Simulation summary

(0001) face of wurtzite-structure ZnO after hydroxylation, carrying 5.6 OH bridges per nm², surface O atom (bonded to H and Zn; accepting an H bond from N, accepting an H bond from O; 0.6 Å above the adsorbate-free surface's top heavy atom; one of 2 alike) beside intact adsorbed NH3, adsorbate coverage of 0.92 per nm²
functional: r2SCAN ΔSCF on r2SCAN+rVV10 geometries
remark: the slab has an unscreened polarization field; a bond of the surface opens
O 1s core-level shift from the substrate line (final-state part only): 1.27 eV